Computed values

amorphous InGaZnO4 of low density (5.53 g/cm³), O atom (bonded to 1 In, 1 Ga and 2 Zn; 3.59 Å from the defect) at an O vacancy holding one H (charge +1; as H on metal; the missing O was bonded to 2 In and 1 Ga; nearest metals In at 2.1 Å, In at 2.2 Å, Ga at 2.9 Å, Zn at 3.8 Å and Zn at 4.1 Å) / r2SCAN (remark: not checked against measurements; a learned potential made the glass; without the cell's charged background, about 0.2 eV higher per unit of positive charge; with the core hole its sign may differ) / initial-state O 1s binding energy relative to the average for oxygen in the defect-free film 0.36 eV / initial-state contribution to the O 1s binding energy shift, referenced to the same atom with no defect present 0.09 eV